Calculated properties

## CTaV2 [Cmcm, No. 63]
r2SCAN results
work of adhesion to Mg(0001) by r2SCAN: 2.38 J/m²
energy of the interface with Mg(0001) by r2SCAN: 1.17 J/m²
wetting ratio with Mg(0001) by r2SCAN: 1.95

## GeSbZr [P4/nmm, No. 129], partner: Mg(0001), face: (0 0 1)
r2SCAN results
work of adhesion to Mg(0001) by r2SCAN: 1.56 J/m²
wetting ratio with Mg(0001) by r2SCAN: 1.274
energy of the interface with Mg(0001) by r2SCAN: -0.09 J/m²

## Zr3TiN [P21/m], partner: Mg(0001)
r2SCAN results
work of adhesion to Mg(0001) by r2SCAN: 2.72 J/m²
wetting ratio with Mg(0001) by r2SCAN: 2.228

## MAX-phase CGaNb2
r2SCAN results
work of adhesion to Mg(0001) by r2SCAN: 2.94 J/m²
wetting ratio with Mg(0001) by r2SCAN: 2.41